GaN, In(Ga)-V(N) associate, charge +2, spin 1/2, about Cs symmetry, nucleus: Ga with 4 N at 1.92 to 1.95 Å, 3.22 Å from the atom with the most spin; DD-PBE0 on HSE06 geometries; ⁶⁹Ga nuclear quadrupole coupling eQV_zz/h: 9.27 MHz; local spin population from Voronoi analysis: 0.002 electrons
monoclinic Ga2O3, Hf(Ga)-Li(Ga) associate, charge 0, spin 1/2, on the Ga site with 6 O at a mean 2.00 Å and the Ga site with 6 O at a mean 2.00 Å, about C1 symmetry, nucleus: Ga with 4 O at 1.81 to 1.90 Å, 1.9 Å from the atom with the most spin; DFT-HSE06; ⁶⁹Ga nuclear quadrupole coupling eQV_zz/h: 23.9 MHz; asymmetry of the EFG tensor: 0.43; local spin population from Voronoi analysis: -0.005 electrons; atomic s spin population ρ_s (PAW sphere): -0.005 electrons; local p-channel spin population (PAW-sphere projection): -0.010 electrons; d-projected spin magnetization within the atom's PAW sphere: 0.006 electrons